Computed values

In₃AlP₃As (No. 38) was studied in GGA-PBEsol, where its density equals 4.540 g/cm³, its mean distance to the nearest neighbour equals 2.451 Å, its lattice constant a equals 8.236 Å, its lattice constant b equals 8.243 Å and its lattice constant c equals 11.62 Å.
Within PBE+D3(BJ), Al2B2N3P (P3m1) is found to have a density of 2.721 g/cm³, a mean distance to the nearest neighbour of 1.861 Å, a lattice constant a of 2.645 Å, a lattice constant c of 14.96 Å and a mean distance from the Al site to its first shell of neighbours of 2.345 Å.
Within PBE+D3(BJ), Re₂W₃S₅Se₅ (No. 8) is found to have a density of 8.725 g/cm³, a mean distance to the nearest neighbour of 2.428 Å, a lattice constant a of 12.63 Å, a lattice constant b of 3.167 Å, a lattice constant c of 14.73 Å and a β of the conventional cell of 107.1 °.
beta′-ZnAg (No. 221) was studied in GGA-PBEsol, where its density equals 9.497 g/cm³, its mean distance to the nearest neighbour equals 2.700 Å, its lattice constant a equals 3.117 Å and its mean distance from the Zn site to its 8 nearest neighbours equals 2.700 Å. Experiment gives it a = 3.16 Å (β', cP2).